Calculations on a Σ3(111) grain boundary in Cu, second form with PET-MAD (a learned potential) yield a grain-boundary energy γ_GB of 0.0978 J/m^2 and an excess volume per unit grain boundary area of 0.0115 Å.
With PET-MAD (a learned potential, grain ang: 18, relaxed ang: 12), we obtain for Mo Σ9(221) GB (form II) a grain-boundary energy γ_GB of 2.08 J/m^2 and an excess volume per unit grain boundary area of 0.178 Å.